Calculated properties

When alpha-Ta2C [P-3m1] (+1% biaxial strain in the (0001) plane) is calculated with DFT-PBE (remark: doubtful), the average vF is 4.177 10⁵ m/s. We ran rev-vdW-DF2 on GaBNP [P-6m2] and found that its average vF is 2.879 10⁵ m/s. We ran DFT-PBE on alpha-NiS [P63/mmc] (-1.2% biaxial strain in the (11-20) plane) (remark: doubtful) and found that its average vF is 3.489 10⁵ m/s. When Se [Pmma] is calculated with vdW-DF2 (remark: doubtful), the average vF is 8.808 10⁵ m/s. We ran vdW-DF-C09 on Fe2PdNi [P4/mmm] (+1.5% biaxial strain in the (001) plane) (remark: doubtful) and found that its average vF is 4.660 10⁵ m/s. When InGaNSb [R3m] (+2% biaxial strain in the (0001) plane) is calculated with DFT-PBE (remark: doubtful), the average vF is 4.580 10⁵ m/s and the energy difference ΔE with respect to the unstrained lattice is 6.181 meV/atom. When PbSnBi2 [P3m1] is calculated with DFT-PBE (remark: doubtful), the average vF is 5.746 10⁵ m/s. We ran DFT-PBE on CdMg [P-6m2] (remark: doubtful) and found that its average vF is 10.76 10⁵ m/s. We ran SCAN on In2AuSn [P3m1] (remark: doubtful) and found that its average vF is 9.078 10⁵ m/s. When SiGe [Fm-3m] (on the lattice of SiSn) is calculated with DFT (r2SCAN) (remark: doubtful), the average vF is 13.40 10⁵ m/s. When AuCu3-type YIn3 [Pm-3m] is calculated with vdW-DF-cx (remark: doubtful), the average vF is 6.547 10⁵ m/s. When InBSbAs [R3m] is calculated with revPBE (remark: doubtful), the average vF is 10.73 10⁵ m/s. We ran DFT-PBEsol on delafossite PtCoO2 and found that its average vF is 5.983 10⁵ m/s. When simple cubic Sb is calculated with DFT (r2SCAN), the average vF is 16.52 10⁵ m/s. When La3Sc [Imm2] (+2.4% uniaxial strain along [010]) is calculated with SCAN, the average vF is 1.880 10⁵ m/s. We ran DFT (LDA) on PbSiPAs [R3m] (at 4 GPa) and found that its average vF is 10.95 10⁵ m/s. We ran DFT (r2SCAN) on Ba3Ca [Fm-3m] (remark: doubtful) and found that its average vF is 2.198 10⁵ m/s. When HfTiSi2 [Cmmm] is calculated with DFT-PBEsol (remark: doubtful), the average vF is 4.036 10⁵ m/s. We ran rev-vdW-DF2 on bcc In (remark: doubtful) and found that its average vF is 14.35 10⁵ m/s. When Ag2CuAl [P3m1] (+0.8% uniaxial strain along [11-20]) is calculated with DFT-PBEsol (remark: doubtful), the average vF is 9.222 10⁵ m/s. We ran SCAN on RuIr [P-6m2] and found that its average vF is 5.679 10⁵ m/s. We ran vdW-DF-C09 on beta′-NbRu (at 15 GPa) and found that its average vF is 4.952 10⁵ m/s. We ran rev-vdW-DF2 on PtTe2 [P-3m1] (+1% biaxial strain in the (10-10) plane) (remark: doubtful) and found that its average vF is 4.987 10⁵ m/s. We ran WC on TiLi [P4/nmm] (remark: doubtful) and found that its average vF is 2.489 10⁵ m/s. When CrB-type CaSi is calculated with PBE+D3(BJ) (remark: doubtful), the average vF is 3.724 10⁵ m/s. When HfRuN2 [P-6m2] (on the lattice of HfZrN2) is calculated with PW91 (remark: doubtful), the average vF is 2.180 10⁵ m/s. We ran SCAN on B2 HfCo [Pm-3m] (remark: not the ground state) and found that its average vF is 6.024 10⁵ m/s. When NbInS2 [P-6m2] is calculated with DFT (r2SCAN) (remark: doubtful), the average vF is 4.608 10⁵ m/s. When 1T-VS2 [P-3m1] (on the lattice of CrS2) is calculated with rVV10, the average vF is 1.573 10⁵ m/s and the maximum atom-resolved spin moment is 0.946 μ_B. We ran DFT-PBE on hcp Ni [P63/mmc] (remark: doubtful) and found that its average vF is 2.195 10⁵ m/s. When InGaAs2 [R-3m] is calculated with DFT (r2SCAN) (remark: doubtful), the average vF is 7.606 10⁵ m/s. When Zn2SSe [P4/mmm] is calculated with DFT (LDA) (remark: doubtful), the average vF is 4.249 10⁵ m/s.